DFT results

With rMS-RPBEl, we obtain for TaAlW2 in Fm-3m, cubic a formation energy of 0.1 eV per atom.
Calculations on Na2CaCl4 in C2/m, monoclinic with hybrid DFT (HSE06) yield a formation energy of -2.2 eV per atom.
With DFT-PBEsol, we obtain for PbHg3S2Te2 in Amm2, orthorhombic a formation energy of -0.2 eV per atom.
With r2SCAN+rVV10, we obtain for Fe2AlB2 in Cmmm, orthorhombic (remark: doubtful: it includes the strain energy of another functional's geometry) a formation energy of -0.3 eV per atom.
With DFT-PBEsol, we obtain for Al2NP in P3m1 a formation energy of -0.7 eV per atom.
With DFT-PBEsol, we obtain for TiNb2N3 in P63mc, hexagonal a formation energy of -1.1 eV per atom.
Calculations on AgInSn in P63mc with DFT (r2SCAN) yield a formation energy of 0.1 eV per atom.
With AM05, we obtain for LaSF in P63/mmc, hexagonal a formation energy of -3.1 eV per atom.
With LAK, we obtain for AuNi2Zn in I-4m2, tetragonal a formation energy of 0.0 eV per atom.
With MACE-MPA-0 (machine-learned potential), we obtain for BaAu2SnS2Se2 in C2, monoclinic a formation energy of -0.7 eV per atom.
With hybrid DFT (HSE06), we obtain for RbCuZnSe2 in Cmme, orthorhombic a formation energy of -0.9 eV per atom.
Calculations on YAgAl in P-6m2 with DFT (r2SCAN) yield a formation energy of -0.5 eV per atom.
Calculations on Sr2ZnO3 in Pnma with DFT (r2SCAN) yield a formation energy of -2.5 eV per atom.
With DFT-PBEsol, we obtain for RuPdNi2Ge2 in P4mm a formation energy of -0.3 eV per atom.
With SG4, we obtain for ordered Mg0.5Cd0.5RhN in P4/mmm, tetragonal a formation energy of 0.1 eV per atom.
With PET-MAD-S 1.6 (machine-learned potential), we obtain for TaCu5 in P4/mmm (remark: doubtful: it relaxed to a cell whose proportions differ from the given one's by over 8%) a formation energy of 0.1 eV per atom.
With hybrid DFT (HSE06), we obtain for MgLaCuP2 in P3m1, trigonal a formation energy of -1.1 eV per atom.
With DFT-PBEsol, we obtain for MgRhPdZn in F-43m, cubic a formation energy of -0.6 eV per atom.
Calculations on NiVP2 in P63/mmc, hexagonal with DFT (LDA) yield a formation energy of -0.7 eV per atom.
Calculations on Ta5Zr in Cmmm, orthorhombic with PET-OMat-S (machine-learned potential) yield a formation energy of 0.1 eV per atom.
With DFT (r2SCAN), we obtain for TaV2N3 in R32, rhombohedral a formation energy of -1.3 eV per atom.
Calculations on ilmenite-type MgGeO3 in R-3 with r2SCAN+D3(BJ) (remark: doubtful: it includes the strain energy of another functional's geometry) yield a formation energy of -2.4 eV per atom. In the lab, MgGeO3 (phase not stated) shows a formation enthalpy of -1208.3 kJ/mol (298 K).
With DFT (r2SCAN), we obtain for Ba2Zn2As2O in I4/mmm, tetragonal a formation energy of -1.1 eV per atom.
With DFT (LDA), we obtain for Li2BaGeO4 in I-42m, tetragonal (remark: doubtful: it includes the strain energy of another functional's geometry) a formation energy of -2.5 eV per atom.
Calculations on ordered Al0.25In0.75Sb in P-43m, cubic with DFT (r2SCAN) yield a formation energy of -0.2 eV per atom.
With DFT (r2SCAN), we obtain for PdCuMg2 in P4/mmm a formation energy of -0.4 eV per atom.
With r2SCAN+rVV10, we obtain for NaLaIn2Cl6 in R3, rhombohedral a formation energy of -1.9 eV per atom.
With rVV10, we obtain for ThSe2Cl2 in C2/m, monoclinic a formation energy of -1.7 eV per atom.
With hybrid DFT (HSE06), we obtain for YZrCu2Sn2 in P-6m2, hexagonal a formation energy of -0.6 eV per atom.
With MACE-MPA-0 (machine-learned potential), we obtain for CoNiSi2 in Pmn21, orthorhombic a formation energy of -0.5 eV per atom.
With r2SCAN+D3(BJ), we obtain for ScGeSe3 in R-3, rhombohedral a formation energy of -1.1 eV per atom.
Calculations on β-Cu2HgI4 in I-42m, tetragonal with hybrid DFT (HSE06) yield a formation energy of -0.5 eV per atom.